Calculated properties

Crystal & Symmetry & System & Theory & Remark & Result \\
\hline
MoSn$_{2}$ & I4/mmm, no. 139 & - & PBE & - & DOS at the Fermi level 0.183 states/eV per atom; average Fermi velocity 2.949 10⁵ m/s; Hill shear modulus 81.69 GPa; VRH-averaged elastic modulus E 197.8 GPa; c$_{11}$ 198.9 GPa; c$_{12}$ 81.42 GPa \\
Ag$_{3}$Bi$_{2}$ScSe$_{6}$ & P$\bar{3}$m1, no. 164 & - & PET-MAD-S 1.6 (machine-learned potential) & - & lowest zone-centre optic mode frequency (negative when imaginary) 15.71 cm^-1 \\
Ba$_{3}$ZrHf$_{2}$O$_{9}$ & P4/mmm, no. 123 & -3% uniaxial strain along [001] & LDA & - & average transverse strain 0.610 % \\
Cd$_{2}$ZnSe$_{3}$ & I$\bar{4}$m2, no. 119 & +3% biaxial strain in the (001) plane & PET-OMat-S (machine-learned potential) & - & E$_{strain}$ 7.292 meV per atom; average in-plane stress (tensile positive) 1.393 GPa \\
Ni$_{3}$Mn & Pm$\bar{3}$m, no. 221 & on the lattice of Be3Mn & PBEsol & without LO-TO splitting & highest-frequency Γ mode without LO–TO splitting 467 cm^-1 \\
Ge5Si & Imm2 & - & SevenNet-0 (machine-learned potential) & - & volume 23.0 Å3/atom \\
wurtzite SiC & - & +3% biaxial strain in the (0001) plane & PBE & - & strain perpendicular to the (0001) plane -0.520 % \\
Sc4AlN5 & R-3m & +3% biaxial strain in the (0001) plane & PBE & - & E$_{strain}$ 27.73 meV per atom; average in-plane stress (tensile positive) 13.12 GPa \\
TiZrS$_{3}$O & Amm2, no. 38 & - & PBE & - & volumetric mass density 3.765 g/cm³; mean NN distance 2.265 angstrom; cell length a 3.397 angstrom; b lattice parameter 8.609 angstrom; c 7.579 angstrom; Ti-site bond length averaged over the 2 nearest neighbours 2.009 angstrom \\
Sn$_{2}$SSe & Amm2, no. 38 & - & r2SCAN+rVV10 & - & ΔE$_{f}$ -0.49 eV per atom \\
LiInAsCl & R3m, no. 160 & - & MACE-MPA-0 (machine-learned potential) & - & volume 26.7 Å3/atom \\
Ga$_{2}$InP$_{3}$ & P3m1, no. 156 & -2.25% biaxial strain in the (0001) plane & GFN1-xTB (tight binding) & - & volume 22.7 Å3/atom \\